## cubic CeMg (Pm-3m), [001] axis strained uniaxially by +0.8%
PBE results
remark: doubtful
density of states within about 0.2 eV of the Fermi level: 2.849 states/eV per atom

## WMoReS6, 2D sheet, +2.4% in-plane uniaxial strain perpendicular to the shortest lattice vector, other dimensions fixed
r2SCAN results
density of states within about 0.2 eV of the Fermi level: 0.371 states/eV per atom
energy relative to the unstrained cell: 5.780 meV/atom
uniaxial stress, positive in tension: 2.718 N/m

## CrTe2, sheet
PBE results
remark: not the ground state
density of states within about 0.2 eV of the Fermi level: 0.603 states/eV per atom
spin polarisation near the Fermi level: 67.33 %
largest spin moment on one atom: 2.539 μB

## monoclinic PbPS3 (P21/c), constrained to the PbPSe3 lattice
mBJ results
electron effective mass: 0.78 electron masses

## trigonal CdHgAsCl (P3m1), pressure: 0.5 GPa
revPBE+D3(BJ) results
density of states within about 0.2 eV of the Fermi level: 0.159 states/eV per atom

## MnFeNi6 (P4/mmm), -2.25% biaxial strain in the (110) plane
BLYP results
density of states within about 0.4 eV of the Fermi level: 0.848 states/eV per atom
spin polarisation near the Fermi level: -18.78 %
largest spin moment on one atom: 2.984 μB

## tetragonal Na2Mn2AsSb (P4mm), [110] axis strained uniaxially by +1.2%
PET-OMat-S (machine-learned potential) results
remark: doubtful: it relaxed to a cell whose proportions differ from the given one's by over 8%
energy relative to the unstrained cell: 0.223 meV/atom
uniaxial stress, positive in tension: 0.381 GPa

## rhombohedral lithium scandium tetrafluoride (R-3m), shear strain of +4.5% between the [0001] and [1-100] directions
HSEsol results
computed band gap: 8.21 eV

## orthorhombic aluminium tantalate (Cmc21), [001] axis strained uniaxially by +3%
PBEsol0 results
computed band gap: 5.84 eV

## monoclinic TaSbO5 (P2/m), (001) plane strained biaxially by -2.4%
PBEsol results
longest distance from Sb to its first shell of neighbours: 2.038 Å
strain normal to the (001) plane: 1.500 %

## ilmenite-type MgSnO3 (R-3)
r2SCAN results
volume: 11.2 Å³ per atom

## VSi (Cmmm)
MACE-MPA-0 (machine-learned potential) results
volume: 13.0 Å³ per atom

## CaPdCdGa2 (P4/nmm)
MACE-MPA-0 (machine-learned potential) results
formation energy: -0.53 eV per atom

## monoclinic MnPS4 (C2/m)
r2SCAN+rVV10 results
magnetic moment: 0.67 μB per atom

## tetragonal KLaAu4O8 (I-4), (001) plane strained biaxially by -1%
PBEsol results
energy relative to the unstrained cell: 1.449 meV/atom
mean in-plane stress, positive in tension: -1.456 GPa

## orthorhombic TiNiAl (Amm2), [010] axis strained uniaxially by +1%
LDA results
longest distance from Ni to its first shell of neighbours: 2.827 Å
mean transverse strain: -0.204 %